First-principles data

With G0W0@ωB97X-D3(BJ)//ωB97X-D3(BJ), we obtain for gaseous C3H6 (name: propene) (remark: not checked against measurements) a binding energy of occupied level 8 (counted from the highest, with levels of like energy grouped) of 22.5 eV and a binding energy of occupied level 9 (counted from the highest, with levels of like energy grouped) of 25.2 eV.
Calculations on a pair made of an aluminum vacancy defect and a hydrogen interstitial defect in theta-Al2O3 [#12] (charge 0, spin 1, on the Al site with 4 O at a mean 1.77 Å, about C1 symmetry, nucleus: Al with 4 O at 1.75 to 1.80 Å, 3.4 Å from the atom with the most spin) with PBEsol on HSE06 geometries yield a quadrupole coupling eQVzz/h of ²⁷Al of -7.68 MHz and a net spin on the atom (in its Voronoi cell) of -0.001 electrons.
Calculations on a pair made of a tin atom occupying a gallium lattice site and a zinc atom occupying a gallium lattice site in beta-Ga2O3 [#12] (lowest-energy configuration for each charge state) with DFT-HSE06 (remark: the supercell may bias an open shell's anisotropy; its two charges lie on unlike sites or axes; not checked against measurements) yield a transition level above the valence band top at a hydrostatic volume change of -1.5% (+1/0) of 0.556 eV, a transition level above the valence band top at a hydrostatic volume change of +1.5% (+1/0) of 0.555 eV, a transition level above the valence band top at -2% biaxial strain in the (001) plane (+1/0) of 0.571 eV, a transition level above the valence band top at -1% strain under uniaxial stress along [100] (+1/0) of 0.571 eV and a transition level above the valence band top at +1% strain under uniaxial stress along [100] (+1/0) of 0.537 eV.
Calculations on Nb in place of one Rh atom in the top plane of the stepped Rh(211) surface with rev-vdW-DF2 yield a height of Nb above the clean surface's top atoms of 0.00 Å, a displacement of Nb from the lattice site of 0.10 Å, a distance from Nb to the nearest Rh of 2.52 Å, a Bader charge of Nb of 1.18 e and a largest displacement of a host atom of 0.07 Å.
With LAK on r2SCAN geometries, we obtain for cubic ZnS (F-43m) doped with Br on 1.56% of the S sites (4.0×10²⁰ cm⁻³) (periodic neutral impurities, r2SCAN lattice of the undoped host, spin-orbit coupling neglected) (remark: not checked against measurements) a Fermi level above the conduction band edge (undoped host with as many electrons in jellium) of 0.680 eV.
Calculations on the dissociation of adsorbed H2O to adsorbed OH and H on Ru(10-15) with 1.8 preadsorbed acetylacetonate ligands per nm² (1.69 nm² cell, acac: acetylacetonate) with RPBE//rev-vdW-DF2 (remark: any barrier to entering the layer is left out) yield an energy of the transition state relative to the gas-phase reactant of 0.48 eV.
With PBEsol ΔSCF on r2SCAN geometries, we obtain for a pair made of a substitutional beryllium impurity and a substitutional beryllium impurity in cubic diamond (C) (charge -2, atom: C with 3 C at 1.51 to 1.53 Å and 1 Be at 1.60 Å, 1.6 Å from the defect) (remark: such values missed their lab check; one k-point can split like atoms by about 0.3 eV) a core-level C 1s binding-energy shift (relative to the perfect crystal) of -3.61 eV.
Calculations on the reaction La-O-H* + Ti(OMe)4 → La-O-Ti(OMe)3* + MeOH (next cycle's ligand exchange; following O-H* + LaCp3 → O-La(C5H5)2* + CpH and then O-La(C5H5)2* + H2O → O-La(C5H5)(OH)* + CpH and then O-La(C5H5)(OH)* + H2O → O-La(OH)2* + CpH; the grafted La is bonded to two O and two OH of the surface) on SiO2(101) (α-cristobalite, 4.9 single silanols/nm²) (1.63 nm² supercell) with RPBE//r2SCAN+rVV10 (remark: not checked against measurements; the starting surface has a lower form) yield an adsorption energy before reaction (negative if bound) of -0.56 eV, a reaction energy (from the separated reactants to the separated products) of -0.18 eV, a reaction energy (from the separated reactants to the separated products, at the best site found) of -0.51 eV, a reaction energy (from the separated reactants to the adsorbed products, before desorption) of -0.36 eV and a desorption energy of the gaseous product of 0.18 eV.
Calculations on one Kr atom in glassy Al2SiO5 (at one cell's bottleneck, in a ring of 4 Al, 2 Si and 6 O atoms, centred 1.93 Å from the nearest atom of the undisturbed glass, closest contact Kr to O 2.62 Å) with rev-vdW-DF2 on r2SCAN+rVV10 geometries (remark: not checked against measurements; a learned potential made the glass; bonds of the glass change; one of the path's saddles is unconfirmed, so the barrier may be too low) yield a barrier to permeation (highest point of the easiest path through the glass, relative to the free gas) of 3.33 eV and a barrier to diffusion (highest point of the easiest path through the glass, relative to the lowest site) of 2.67 eV.
Calculations on a nitrogen atom occupying a phosphorus lattice site in AlInP2 [#115] (chemical potentials referenced to the elemental phases) with r2SCAN with HSE06 band edges (remark: not checked against measurements) yield a formation energy with Fermi level in mid gap of 0.66 eV and a most stable charge with Fermi level in mid gap of 0.00 e.
Calculations on the reaction of H3PO4 with Si(OH)3–OSiH3 (model compound for SiO2) that cleaves the Si–O linkage in aqueous solution (no further explicit waters, etchant at 1 mol/L, associative path) with DLPNO-CCSD(T)/CBS//B3LYP-D4 plus ωB97M-V/SMD solvation (remark: this method missed its lab check; the change with temperature is unreliable) yield a log10 of the Eyring rate per bond in s⁻¹ (80 °C, 1 mol/L of etchant) of -1.3 and a log10 of the Eyring rate per bond in s⁻¹ (160 °C, 1 mol/L of etchant) of -0.5.
Calculations on an O atom (bonded to 1 Ga and 2 Zn; 3.52 Å from the defect) at interstitial H (charge +1; as a hydroxyl; nearest metals Zn at 2.5 Å, Zn at 2.5 Å, Zn at 2.5 Å, Zn at 2.6 Å and Zn at 2.8 Å) in a-In–Ga–Zn–O with cation ratio In:Ga:Zn = 5:1:6 with DFT-r2SCAN (remark: such values missed their lab check; a learned potential made the glass; includes a lasting rearrangement of the glass) yield a quadrupole coupling C_Q of ¹⁷O of 5.33 MHz and a field-gradient asymmetry η of 0.24.